(11-20)-oriented Li2TaNbO6 surface in R-3, no. 148, 5.2 Å thick layer / HSE06@PBE (remark: doubtful: the cells may differ in a second way, such as a distortion that only some of them made, so their differences needn't come from the stated change) / CBM depth below vacuum: 2.28 eV